{"compound": "ZrMo3N4", "space_group": "Cmmm, No. 65", "method": "PBE", "heat of formation [eV per atom]": -0.47}